Computed values

amorphous In-Ga-Zn-O (In:Ga:Zn = 1:3:6), Zn atom (bonded to 4 O; 3.95 Å from the defect) at interstitial H (charge -1; as a hydroxyl; nearest metals Zn at 2.6 Å, Zn at 2.6 Å, Zn at 2.6 Å, Ga at 2.6 Å and Zn at 2.8 Å) by r²SCAN (remark: not checked against measurements; a learned potential made the glass; it may ionize in a larger cell; metals trap two of the electrons, and in HSE06 such forms are almost never as stable as charge +1; includes a lasting rearrangement of the glass; without the cell's charged background, about 0.2 eV higher per unit of positive charge; with the core hole its sign may differ) -> initial-state Zn 1s core-level binding energy shift relative to the Zn average in the defect-free film 0.09 eV, initial-state Zn 1s core-level shift (CLS) from the same atom's binding energy in the pristine structure -0.14 eV
a-GaZnO (Ga:Zn = 1:1), Zn atom (bonded to 4 O; 3.24 Å from the defect) at an O vacancy holding one H (charge +1; as H on metal; the missing O was bonded to 3 Ga; nearest metals Ga at 1.9 Å, Ga at 2.4 Å, Ga at 2.8 Å, Zn at 2.9 Å and Zn at 3.4 Å) by r²SCAN (remark: not checked against measurements; a learned potential made the glass; without the cell's charged background, about 0.2 eV higher per unit of positive charge; with the core hole its sign may differ) -> initial-state Zn 1s core-level binding energy shift relative to the Zn average in the defect-free film 0.25 eV, initial-state Zn 1s core-level shift (CLS) from the same atom's binding energy in the pristine structure 0.23 eV